DFT results

Calculations on a (001)-oriented surface of WIrCo$_2$ intermetallic [#63] (8.3 Å thin film) with r2SCAN+rVV10 yield a vacuum work function of 5.20 eV.